- Bi₄GaEu (space group Pnma): PBE+U magnetization M 1.20 Bohr magnetons per atom
- rhombohedral NiLaO₃: HSEsol magnetization M 0.20 Bohr magnetons per atom
- WCuPb₂O₆ (space group I4/m), +2% [001] uniaxial strain: GGA-PBEsol magnetization M 0.07 Bohr magnetons per atom
- O3-NaVS2 (space group R-3m): revPBE (remark: not the ground state) magnetization M 0.50 Bohr magnetons per atom